WC predicts that orthorhombic Ti<sub>2</sub>SnO<sub>6</sub> [C222] has a highest phonon frequency at q = 0 for the cell used in the calculation of 965.2 cm⁻¹. PBE gives tetragonal Cu<sub>2</sub>AlGaS<sub>4</sub> [I-4] a highest phonon frequency at q = 0 for the cell used in the calculation of 417.6 cm⁻¹ and a mixing energy relative to CuAlS<sub>2</sub> and CuGaS<sub>2</sub> in the I-42d structure of 1.439 meV atom⁻¹.